Relaxed structures from a DFT study of a free-standing (112) film of 8 cation layers cut from tetragonal (P42/nmc) HfO2; indexed on a 3.6 × 3.6 × 5.2 Å cell, with 4 H2O taken up on each face per 36 Å² cell

They can include metastable forms, forms that only their symmetry keeps from distorting, and reference structures, such as a clean host or a free molecule. Many lattices were held, and may come from another functional. Learned potentials proposed many of the starting structures, and made any amorphous part.

A film (16 H, 16 Hf and 40 O atoms), relaxed in r2SCAN+rVV10:
72
Lattice="5.0421 0 0 0 7.2123 0 0 0 31.6" pbc="T T F"
H 3.51 0.332 6.992
H 1.532 3.935 6.992
H 0.537 0.095 7.52
H 3.698 2.351 7.517
O 3.587 3.348 7.483
H 4.509 3.703 7.527
H 1.344 5.954 7.513
O 1.457 6.951 7.475
O 3.909 0.746 7.766
O 1.131 4.35 7.765
H 0.475 1.839 8.467
H 4.563 5.453 8.466
O 1.174 1.92 9.128
O 3.864 5.532 9.127
Hf 2.62 0.329 9.454
Hf 2.42 3.937 9.456
O 3.505 2.232 9.887
O 1.531 5.84 9.882
O 3.877 0.098 11.072
O 1.151 3.708 11.063
Hf 4.972 2.095 11.273
Hf 0.069 5.702 11.272
O 1.352 0.618 11.396
O 3.677 4.233 11.393
O 3.766 2.028 12.903
O 1.273 5.63 12.903
Hf 2.512 0.389 13.075
Hf 2.536 3.996 13.084
O 1.259 2.385 13.281
O 3.782 5.988 13.288
O 1.277 0.251 14.709
O 3.781 3.857 14.71
Hf 0.023 2.253 14.906
Hf 5.033 5.86 14.902
O 3.803 0.633 15.078
O 1.258 4.24 15.076
O 1.282 2.106 16.523
O 3.779 5.71 16.525
Hf 2.544 0.485 16.696
Hf 2.512 4.09 16.699
O 3.798 2.487 16.892
O 1.26 6.094 16.89
O 3.782 0.354 18.319
O 1.261 3.963 18.313
Hf 5.033 2.349 18.526
Hf 0.015 5.954 18.516
O 1.246 0.711 18.698
O 3.796 4.32 18.699
O 3.872 2.12 20.205
O 1.154 5.718 20.208
Hf 2.45 0.643 20.33
Hf 2.588 4.249 20.328
O 1.354 2.64 20.528
O 3.67 6.242 20.539
O 0.982 0.507 21.714
O 4.05 4.11 21.718
Hf 0.098 2.409 22.147
Hf 4.94 6.013 22.144
O 3.693 0.819 22.474
O 1.342 4.418 22.473
H 2.993 0.901 23.134
H 2.041 4.497 23.134
O 1.39 1.992 23.833
O 3.65 5.6 23.834
H 1.176 0.387 24.082
H 3.06 2.643 24.08
O 3.979 3 24.125
H 3.866 3.997 24.087
H 1.984 6.246 24.073
O 1.064 6.602 24.117
H 0.991 2.406 24.608
H 4.049 6.016 24.607
